Formula, Space group, System, Method, Remark, Formation energy E_f [eV]
Sc2GeSe4, R3m, "neutral Sc vacancy (site 1 of 2), 28-atom cell, from the pure elements", N12, doubtful: it includes the strain energy of another functional's geometry, 5.11
Sc₄IrCu₂Zn, "R3̄m, no. 166", "neutral scandium vacancy defect (8-fold site), supercell size: 32 atoms, reference: pure elements", BEEF-vdW, doubtful: it includes the strain energy of another functional's geometry, 2.35
Hg₃ZnS₂Se₂, "Pmm2, no. 25", "neutral zinc vacancy defect, supercell size: 32 atoms, reference: pure elements", LDA, doubtful: it includes the strain energy of another functional's geometry, 3.03
Ti2Ir9Ni, P4/mmm, "neutral Ni vacancy, 48-atom cell, from the pure elements", MACE-MPA-0 (machine-learned potential), -, 1.40
Co₂Ni₂GeSi₃, "Pm, no. 6", "neutral silicon vacancy defect (next to 4 Co, 2 Ni and 2 Si), supercell size: 32 atoms, reference: pure elements", r2SCAN, -, 3.20
YNiGe, Pnma, "neutral Ni-on-Ge antisite, 24-atom cell, from the pure elements", PET-OMat-S (machine-learned potential), -, 1.60
NbTeBr3, P2/c, "neutral Te vacancy, 40-atom cell, from the pure elements", r2SCAN+D3(BJ), -, 0.77
Y6PAs5, C2/m, "neutral As vacancy (site 2 of 3), 36-atom cell, from the pure elements", r2SCAN, -, 3.70
BaPbHgO2Br2, Cm, "neutral O vacancy (4-fold site), 28-atom cell, from the pure elements", PBEsol, -, 2.52
Na₂ZnGeO₄, "Pc, no. 7", "neutral sodium vacancy defect (site 2 of 2), supercell size: 32 atoms, reference: pure elements", SevenNet-0 (machine-learned potential), -, 3.55
Cd₇HgS₄Se₄, "P1, no. 1", "neutral sulfur vacancy defect (site 2 of 4), supercell size: 32 atoms, reference: pure elements", r2SCAN+D4+SOC, doubtful: it includes the strain energy of another functional's geometry, 2.47
SrCu₁₂, "C2/m, no. 12", "neutral copper self-interstitial, supercell of 26 atoms, under copper-rich conditions", SevenNet-0 (machine-learned potential), -, 1.24
Sr4Ti4O11, Pmm2, "neutral Sr vacancy (site 1 of 4), 38-atom cell, from the pure elements", MACE-MPA-0 (machine-learned potential), doubtful, 2.40
Ti2V3Fe, R-3m, "neutral Ti vacancy, 24-atom cell, from the pure elements", optB88-vdW, doubtful: it includes the strain energy of another functional's geometry, 4.38
TiNi2Si2, I4/mmm, "neutral Ti-on-Si antisite, 25-atom cell, from the pure elements", HSE06, doubtful: it includes the strain energy of another functional's geometry, 2.24
MgV₃O₄F₄, "Pm, no. 6", "neutral oxygen vacancy defect (site 1 of 4), supercell size: 24 atoms, reference: pure elements", MS-B86bl, doubtful: it includes the strain energy of another functional's geometry, 5.06
V3Mo5N8, P2/m, "neutral Mo vacancy (site 1 of 4), 32-atom cell, from the pure elements", MACE-MPA-0 (machine-learned potential), -, 1.39
YPt₂Ge, "P6₃/mmc, no. 194", "neutral platinum antisite on the germanium site, supercell size: 32 atoms, reference: pure elements", PET-OMAD-S (machine-learned potential), -, 0.80
W₂GeSi₃, "P2₁/m, no. 11", "neutral silicon vacancy defect (site 1 of 3), supercell size: 24 atoms, reference: pure elements", PET-OMat-S (machine-learned potential), -, 1.96
Al₅NP₄, "I4̄, no. 82", "neutral phosphorus antisite on the aluminum site (next to 4 P), supercell size: 30 atoms, reference: pure elements", vdW-DF-cx, doubtful: it includes the strain energy of another functional's geometry, 2.86
La3Pd2CuIn3, P31m, "neutral Pd-on-In antisite, 27-atom cell, from the pure elements", r2SCAN, -, 0.27
Sc8C5, C2/m, "neutral Sc vacancy (site 3 of 3), 26-atom cell, Sc-rich", r2SCAN, -, 4.37
InAl₇PAs₇, "Cm, no. 8", "neutral phosphorus antisite on the arsenic site (site 2 of 5), supercell size: 32 atoms, reference: pure elements", r2SCAN, -, -0.15
PbGe₂Br₆, "R3̄m, no. 166", "neutral lead antisite on the germanium site, supercell size: 36 atoms, reference: pure elements", vdW-DF-C09, doubtful: it includes the strain energy of another functional's geometry, -0.75
Pd₅AgZn₄, "P4/mmm, no. 123", "neutral zinc vacancy defect (site 2 of 2), supercell size: 40 atoms, reference: pure elements", r2SCAN+SOC, doubtful: it includes the strain energy of another functional's geometry, 1.82
CuBi₃O₆, "P2/m, no. 10", "neutral copper vacancy defect, supercell size: 40 atoms, reference: pure elements", HSE06, doubtful: it includes the strain energy of another functional's geometry, 3.34
Ti₃AgCu₄, "Pmm2, no. 25", "neutral copper vacancy defect (next to 4 Cu and 8 Ti), supercell size: 32 atoms, reference: pure elements", rev-vdW-DF2, doubtful: it includes the strain energy of another functional's geometry, 1.54
Sn₄Ge₂S₃Te₃, "Pm, no. 6", "neutral interstitial hydrogen, supercell size: 24 atoms, reference: pure elements", r2SCAN+SOC, doubtful: it includes the strain energy of another functional's geometry, 1.39
AuIn, P21/m, "neutral Au-on-In antisite, 24-atom cell, Au-rich", r2SCAN, -, 0.30
SrRuGe3, P63/mmc, "neutral Ge interstitial, 30-atom cell, from the pure elements", PBEsol, -, 2.86
CaCuBN, "P4/nmm, no. 129", "neutral boron vacancy defect, supercell size: 32 atoms, reference: pure elements", HSE06, doubtful: it includes the strain energy of another functional's geometry, 2.35
NbMo2RuN4, P3m1, "neutral Nb vacancy, 32-atom cell, from the pure elements", SevenNet-l3i5 (machine-learned potential), -, 1.69